DFT results

Formula	System	Method	Remark	Equilibrium charge state for EF = E_VBM of a-Al2O3 [e]	Stable charge state with the Fermi level at the conduction band minimum of a-Al2O3 [e]
oxygen interstitial near the heterointerface of an amorphous Al2O3 film on amorphous SiO2	2.0 Å from interface 1 in a-Al2O3, coordinated by 1 Al and 1 O in the +1 charge state and by 3 Al in the -2 charge state	HISS	one site in one model; shallow levels aren't counted; includes a wider rearrangement of the stack; its depth differs with its charge	1	-2